DFT results

When an inhibitor layer of (dimethylamino)trimethylsilane (bound by SiMe3(NMe2) → SiC5H14N* + ½ H2) on bare ruthenium(10-10) (0.92 nm² cell, 1.1 molecules per nm²) is calculated with r²SCAN+rVV10, the mean interatomic distance of the C-Ru bonds to the surface is 2.29 angstrom, the mean interatomic distance of the N-Ru bonds to the surface is 2.20 angstrom, the mean net Bader charge of the largest adsorbed fragment per molecule is -0.33 e and the change in surface dipole moment per simulation cell from the uninhibited surface (positive when its positive end faces outward) is 0.77 e Å.